Computed values

With r2SCAN+U, we obtain for the (01-1) ZrTi2O6 surface in P1, no. 1 a surface energy of 1.27 J/m2.